Calculated properties

At the r2SCAN on r2SCAN+rVV10 geometries level, a substrate-free ZrO2 film with a thickness of 8 cation layers, cut parallel to the (110) plane of the polar Pca21 crystal (polar axis: c, adsorbed HF: 3 per face, cell area: 37 Å²) (remark: not checked against measurements; sensitive to the arrangement of H) shows an abs. face-to-face vacuum-level offset of 0.00 eV.
At the LDA on r2SCAN+rVV10 geometries level, a free-standing (101) film of 5 cation layers cut from tetragonal (P42/nmc) HfO2 (indexed on a 3.6 × 3.6 × 5.2 Å cell, with 3 HCl taken up on each face per 45 Å² cell) (remark: not checked against measurements; it may have no barrier to the lower form; some molecules are loosely bound and turn easily; sensitive to the arrangement of H; only metastable) shows an abs. face-to-face vacuum-level offset of 0.00 eV.
According to PBEsol on r2SCAN+rVV10 geometries, a substrate-free Hf0.5Zr0.5O2 film with a thickness of 8 cation layers, cut parallel to the (110) plane of the polar Pca21 crystal (polar axis along c, alternating Hf and Zr planes, 1 H2O adsorbed per 37 Å² surface cell on each side) (remark: not checked against measurements; sensitive to the arrangement of H) has an abs. face-to-face vacuum-level offset of 0.00 eV.
At the r2SCAN on r2SCAN+rVV10 geometries level, a freestanding (100)-oriented rutile TiO2 (P42/mnm) film 6 cation layers thick ((2×2) surface cell of 54 Å², 1 H2O adsorbed per side) (remark: not checked against measurements; sensitive to the arrangement of H) shows an abs. face-to-face vacuum-level offset of 0.01 eV.
According to r2SCAN on r2SCAN+rVV10 geometries, a free-standing (100) film of 6 cation layers cut from θ (C2/m) Al2O3 (indexed on a 11.8 × 2.9 × 5.6 Å cell, 2×1 cell, with 2 HF taken up on each face per 33 Å² cell) (remark: not checked against measurements; sensitive to the arrangement of H) has an abs. face-to-face vacuum-level offset of 0.00 eV.